Calculated properties

compound & symmetry & case & method & remark & result \\
\hline
gaseous PMe2(SiMe3) & - & name: dimethyl(trimethylsilyl)phosphine & G0W0@ωB97X-D3(BJ)//ωB97X-D3(BJ) & not checked against measurements & EB of occupied level 12 (numbered from the HOMO, degenerate levels grouped) 22.1 eV; EB of occupied level 13 (numbered from the HOMO, degenerate levels grouped) 22.8 eV; EB of occupied level 14 (numbered from the HOMO, degenerate levels grouped) 23.5 eV \\
HfSiO4 (hafnium(IV) silicate) & I4_1/amd & N_O-Y_Hf associate, charge 0, spin 1, about Cs symmetry, nucleus: Hf with 7 O at 2.04 to 2.30 Å and 1 N at 2.23 Å, 2.23 Å from the atom with the most spin & PBEsol on HSE06 geometries & - & ∫(ρ↑ − ρ↓) dV over the atom's Voronoi cell -0.015 electrons \\
pristine Mo(110) slab & - & band of the twist of CH2 bonded to C and three Mo (mixed with the twist of CH2 bonded to C and two Mo; one mode per cell) at the reacting site after the step Et* → CH2=CH2* + H* (earlier: Et is adsorbed alone), 1.1 nm² cell & r²SCAN+rVV10 & such values missed their lab check in r2SCAN+rVV10; the product may have lower forms & harmonic frequency 868 1/cm; ν̃_harm with H replaced by ²H 619 1/cm \\
gaseous WSF & - & name: fluorosulfidotungsten & binary-encounter-Bethe (BEB) theory on G0W0 levels//ωB97X-D3(BJ) & not checked against measurements & maximum of the total ionization cross section σ_ion(E) for electron collisions 10.5 Å²; incident electron energy at maximum ionization cross section 70 eV \\
amorphous Ga-Zn oxide (Ga:Zn = 1:2) & - & Ga atom (bonded to 4 O; 3.99 Å from the defect) at interstitial H (charge -1; as H on metal; nearest metals Zn at 1.6 Å, Zn at 1.7 Å, Ga at 2.7 Å, Zn at 3.0 Å and Ga at 3.5 Å) & LAK on r²SCAN geometries & such values missed their lab check; a learned potential made the glass; usually not the lowest form at this charge; includes a lasting rearrangement of the glass & ⁷¹Ga quadrupolar coupling constant C_Q 18.0 MHz \\
pristine iridium (111) substrate & - & Ni atom (in C3NiO3; bonded to 3 C, and to 3 Ir of the surface) of the adsorbed product of the step Ni(CO)4 → Ni(CO)3* + CO*, coverage 0.98 per nm² & RPBE ΔSCF on r²SCAN+rVV10 geometries & its lab check passed, but had no case like this; its calibration, in a metal, may not carry over; the product may have lower forms; less sure for a transition metal in a compound & Ni 2p3/2 binding energy (referenced to the Fermi level, calibrated to one measured line) 852.98 eV \\
a shorted capacitor of tetragonal (P4mm) PbTiO3 (001) between Cu(001) electrodes & - & 16 cation planes thick, ending in TiO2 below and PbO above, fcc Cu strained to fit the film, abrupt single-domain model, polarized toward the top interface, reached by spontaneous reversal from the opposite polarity & PBEsol with a finer k-mesh on r²SCAN+rVV10 geometries & the same calculation in HSE06 missed its lab check; the electrode is strained by up to 8.7%; a band edge is near the Fermi level in r2SCAN+rVV10, so carriers may spill into the film & electron Schottky barrier height with polarization pointing away from the interface 0.74 eV; φBn at the interface where P points from the film into the electrode 0.10 eV; hole barrier Φh at the interface with negative bound polarization charge 0.92 eV; p-type SBH (polarization into the interface) 1.56 eV \\
CH3CH2I/Rh(111) with 1.9 EtCp nm⁻² preadsorbed & - & 1.57 nm² cell & RPBE//rev-vdW-DF2 & the same calculation in rev-vdW-DF2 missed its lab check on clean surfaces & Ead (negative = bound) -0.11 eV \\
2-atom W cluster on the hydroxylated m-HfO2 (-111) surface, with terminal and bridging OH coverages of 2.3 and 2.3 nm⁻² & - & lowest form found, unreacted with the surface & HSE06+D3(BJ)//r²SCAN+rVV10 & the same calculation in r2SCAN+rVV10 missed its lab check; rests on an intact structure that is metastable against reacting with the surface & cluster binding energy per atom vs. separated adatoms on the surface (positive = bound) 1.22 eV; reaction energy for cluster(N) → cluster(N−1) + isolated adatom, all adsorbed 2.43 eV; per-atom atomization energy of the supported cluster, to free atoms and the bare surface 3.55 eV \\
OH-terminated α-cristobalite SiO2(101) bearing 4.9 single Si–OH groups per square nanometer & - & O atom (in C10H24N3O3W; bonded to 2 O) of the adsorbed product of the step O-W(NtBu)2(NMe2)* + O3 → O-W(NtBu)2(NMeCH2-OOOH)* (earlier: W(NtBu)2(NMe2)2 binds at O-H and loses NMe2 as HNMe2), coverage 0.61 per nm² & r²SCAN ΔSCF on r²SCAN+rVV10 geometries & its lab check passed, but had no case like this; the product may have lower forms & initial-state component of the O 1s binding energy shift with respect to the substrate line 3.38 eV \\
the gas-phase protolysis SiH2Cl2 + HBr → SiH2BrCl + HCl & - & - & transition-state theory with Eckart tunneling on r²SCAN-D4//ωB97X-D3(BJ) & the same calculation in ωB97M-V missed its lab check on rates & log10 rate constant (cm3 molecule-1 s-1, 100 °C, high-P limit) -31.5; log10 rate constant (cm3 molecule-1 s-1, 200 °C, high-P limit) -27.5; log10 rate constant (cm3 molecule-1 s-1, 300 °C, high-P limit) -24.9; log10 rate constant (cm3 molecule-1 s-1, 400 °C, high-P limit) -23.1 \\
interstitial O near the interfaces of Hf0.5Zr0.5O2 over SiO2 on Si(001) & - & 0.1 Å into the amorphous Hf0.5Zr0.5O2 from interface 2, the first interface of SiO2 with Hf0.5Zr0.5O2, bonded to 1 Si + 2 Zr at charge 0, bonded to 1 Si + 2 Zr at charge -2 & HISS & one site in one model; shallow levels aren't counted; the defect moves or rebonds away from this site; its depth differs with its charge & Fermi-level-independent charge state within the band gap of Si -2 e \\
Ga2O3 with an amorphous structure & - & Ga atom (with a share of the trapped electrons; neighbours O at 1.85, 1.87 and 1.90 Å; nearest metal Ga at 2.44 Å; 3.36 Å from the defect) at interstitial H (charge -1; as a hydroxyl; nearest metals Ga at 2.4 Å, Ga at 2.6 Å, Ga at 3.0 Å, Ga at 3.4 Å and Ga at 3.4 Å) & DFT-r2SCAN & such values missed their lab check; a learned potential made the glass; metals trap two of the electrons; includes a lasting rearrangement of the glass & ⁷¹Ga quadrupolar coupling constant C_Q -22.7 MHz; asymmetry parameter of the nuclear quadrupole interaction 0.67 \\
isolated Au adatom on Pt(111) under 1.5% biaxial tensile strain & - & - & DFT-PBEsol & the same calculation in r2SCAN+rVV10 missed its lab check on metal adatoms & adatom adsorption energy, E_ads = E(slab+atom) − E(slab) − E(atom) -3.344 eV \\
the reaction HfF4* + Si* → HfF3* + SiF* on Si-terminated HfSi(210) (axes b < c < a) & - & - & rev-vdW-DF2 & this method missed its lab check; the saddle is only one stage's, and another may be higher; the barrier may be too low, as DFT didn't follow the whole path; DFT didn't follow the whole path & activation energy relative to the separately adsorbed reactants 1.21 eV \\
a-InZnO (In:Zn = 1:3) & - & O atom (bonded to 1 In and 3 Zn; 3.87 Å from the defect) at two interstitial H from a split H2 (charge 0; as one H on metal and a hydroxyl; the metals nearest to either H are Zn at 1.6 Å, Zn at 1.7 Å, Zn at 2.5 Å, Zn at 2.5 Å and In at 2.7 Å) & LAK on r²SCAN geometries & such values missed their lab check; a learned potential made the glass; includes a lasting rearrangement of the glass & oxygen-17 quadrupolar coupling C_Q -1.22 MHz \\
atomic H adsorbed on Al-terminated RuAl(100) precovered with 2.5 (EtCp) per nm² & - & 1.61 nm² cell & rev-vdW-DF2 & this method missed its lab check on clean surfaces; the layer rearranges into a higher form than its reference, and a lower one may exist; the search may have missed a lower arrangement of the layer; the clean surface was searched harder than the layer; the clean surface's cell may differ in width & change in E_ads with respect to the pristine surface (positive = less strongly bound) 0.29 eV \\
reaction Al(CH3CH(CH2)CH3)Cl2* → Al(CH3CH(CH2)CH3)Cl* + Cl* on Al/Cu-terminated η2-CuAl(001) (axes b < c < a) & - & - & rev-vdW-DF2 & this method missed its lab check & activation energy from the adsorbed reactant 0.58 eV; apparent activation energy relative to the gas-phase reactant -1.64 eV \\
amorphous Si46N32C26H28 (SiCN:H, [H] = 21 at.%) & - & reaction Si-C + H2 → Si-H + H-C of one molecule with one Si-C bond, at one 1.9 Å bond picked for a low product, with the attacked Si bonded to 2 N and 2 C, and the leaving C to 3 Si at angles of 110° and 117° to the bond, with the molecule beside it, before it reacts & r²SCAN+rVV10 & the glass is a bond-switching model & Si···C separation of the attacked centre and the leaving atom 1.90 Å; separation between the Si under attack and the incoming molecule's attacking H 2.79 Å; distance d(H–H) between the molecule's attacking atom and the atom being transferred 0.75 Å; distance between the leaving-group carbon and the transferring hydrogen 2.99 Å \\
zinc-blende aluminium arsenide & - & aluminum-vacancy-assisted migration of aluminum-site tin, path: the lowest for long-range travel, charge -2 & DFT-HSE06 & a rival form or path lies close; not checked against measurements & ΔVm (> 0 if the migration barrier rises under compression) -1.5 Å^3; dE_m/dε for in-plane biaxial strain, (001) plane (ε > 0 in tension, min. over orientations) -67 meV/%; highest slope of migration energy vs. tensile biaxial strain in the (001) plane among hop orientations 100 meV/%; smallest signed change in migration barrier per unit tensile strain over all orientations, uniaxial stress along [110] -35 meV/%; maximum strain derivative of the migration barrier over orientations, uniaxial stress along [110] (tensile strain positive) 64 meV/% \\
ferroelectric orthorhombic (Pca2_1) Hf0.5Zr0.5O2 (001) film sandwiched between short-circuited NiO2-terminated LaNiO3(001) electrodes & - & 8 cation planes thick, ordered alloy, cubic perovskite LaNiO3 strained to fit the film, abrupt single-domain model, polarization counted from cubic fluorite & spin-polarized r²SCAN+rVV10 on geometries relaxed without spin & the same calculation in r2SCAN+rVV10 missed its lab check; the electrode is strained by up to 6.2%; an electrode reconstructed; a band edge is near the Fermi level in r2SCAN+rVV10, so carriers may spill into the film; includes any change in the interface's bonding & ferroelectric modulation of the electron barrier height (polarisation away from minus towards the electrode) 0.13 eV \\
O_i defect in amorphous In-Ga-Zn oxide, cation ratio In:Ga:Zn = 1:4:1 & - & at a site where it rests at charge 0 as a peroxide ion, with O bonded to Ga at 1.92 Å, Ga at 1.95 Å, and O bonded to Ga at 2.03 Å, Zn at 2.06 Å & DFT-r2SCAN & a learned potential made the glass; not checked against measurements, and a related check on crystals missed; the RPA puts such levels lower in energy; one site in one model; includes a lasting rearrangement of the glass & (0/2-) defect level below the bottom of the conduction band 0.98 eV \\
Pd2Si (dipalladium silicide) & P-62m & Na_Pd, the lowest of the inequivalent sites & optB86b-vdW on r²SCAN geometries & not checked against measurements & defect formation energy of dissolved Na, chemical potentials fixed by bulk Na and bulk Pd 0.94 eV \\
SiO2/Si0.5Ge0.5(001) strained to Si & - & Si dangling bond (backed by two Si and one Ge, a centre of the Pb family) near the interface, 0.9 Å into the Si0.5Ge0.5 from interface 1, total charge -1, reaction: Si-H + H in a bond of the channel → bare Si + H2 & DFT-HSE06 & one path at one site in one model; the bonds that change differ from those named; this method missed its lab check & energy of the initial state relative to the neutral dangling bond alone, H2 in the gas and an electron at the conduction edge of Si0.5Ge0.5 -0.33 eV; energy of the transition state relative to the neutral dangling bond alone, H2 in the gas and an electron at the conduction edge of Si0.5Ge0.5 0.59 eV \\